DFT results

Calculations on Sr3Sc4O9 in R3, #146 with r2SCAN (remark: without LO-TO splitting) yield a highest optical phonon frequency at Γ of 732 1/cm.